Calculations on a vacant N site paired with a C-on-N substitution in β-Si3N4 (P63/m) (charge +1, spin 1/2, on the N site with 3 Si at a mean 1.74 Å and the N site with 3 Si at a mean 1.74 Å, about C1 symmetry, nucleus: N with 3 Si at 1.73 to 1.75 Å, 3.09 Å from the atom with the most spin) with r2SCAN on HSE06 geometries (remark: this charge is never the stable one; in a test radical the isotropic part was over 25% off the all-electron value) yield a ¹⁴N isotropic hyperfine coupling constant of 3.57 MHz and a nitrogen-14 anisotropic hyperfine parameter (A∥ − a)/2 of 1.59 MHz.